First-principles data

When a surface Hf atom (bonded to 4 O and 2 F, and to Cl of the adsorbate; 1.0 Å below the adsorbate-free surface's top heavy atom) beside intact adsorbed HfCl4 on fluorinated monoclinic HfO2(001) surface with 7.6 bridging F atoms per nm² (adsorbed at an areal density of 0.95/nm²) is calculated with HSE06 ΔSCF on r2SCAN+rVV10 geometries (remark: its lab check passed, but had no case like this; one of several forms of this termination; the surface is metastable, as it has a lower form; less sure for a transition metal in a compound), the core-level Hf 4f7/2 binding-energy shift (relative to the substrate's own line) is 0.06 eV.